First-principles data

| Compound | System | Functional | Remark | Height of the central anion layer above the metals' mean position at s = 2.27 Å [Å] | Height of the central anion layer above the metals' mean position at s = 2.58 Å [Å] | Height of the central anion layer above the metals' mean position at s = 2.89 Å [Å] | Height of the central anion layer above the metals' mean position at s = 3.31 Å [Å] | Height of the central anion layer above the metals' mean position at s = 3.64 Å [Å] | Height of the central anion layer above the metals' mean position at s = 3.96 Å [Å] |
|---|---|---|---|---|---|---|---|---|---|
| single quintuple layer of Ga₂SSe₂ in the α-In₂Se₃ type with S-Ga-Se-Ga-Se atomic sheets from the bottom | polar form with its fourfold metal at the bottom, uniform polarization reversal at fixed lattice, starting from fourfold metal below and sixfold above, s = path length over all atoms | r2SCAN+rVV10 | not checked against measurements | -0.03 | -0.10 | -0.15 | -0.24 | -0.30 | -0.33 |